DFT results

An As-on-Si substitution in low quartz (silicon dioxide) (charge 0, spin 1/2, about C2 symmetry, nucleus: O with 1 Si at 1.63 Å and 1 As at 1.74 Å, 1.74 Å from the atom with the most spin, mean of 2 alike) was studied in HSE06 (remark: this charge is never the stable one), where its principal component of A(¹⁷O) with the smallest absolute value equals -15.9 MHz, its intermediate-magnitude principal value of the ¹⁷O hyperfine tensor equals -16.2 MHz, its principal component of A(¹⁷O) with the largest absolute value equals -38.7 MHz and its core contribution to the ¹⁷O Fermi contact term equals 5.26 MHz.